Li₂MgGa in F4̄3m, (331) surface; r2SCAN meta-GGA; surface energy per unit area: 0.83 J/m2
Cr5O12 in R-3, double counting: following, bands: r2scan, kelvin: 600, wavelength: 633; r2SCAN+DMFT at 600 K with no U on the anions, paramagnetic, at long wavelengths; long-wavelength index of refraction from dynamical mean-field theory: 2.53
KFePtO4 in P-1; Boltzmann equation in r2SCAN+U (remark: without scattering by spins); lattice thermal conductivity anisotropy κ_max/κ_min at room temperature (r2SCAN+U): 4.3; lattice thermal conductivity along the least conductive direction at room temperature (r2SCAN+U): 2.37 W/(m·K); Tr(κph)/3 at room temperature from the phonon Boltzmann equation at the r2SCAN+U level: 6.75 W/(m·K)
SiN2S3O14 in P321; BSE on r2SCAN; linear dichroism at the N 1s absorption edge: 25.54 Mb; E_CBM − E_peak for the first N K-edge XANES peak (BSE): 6.2 eV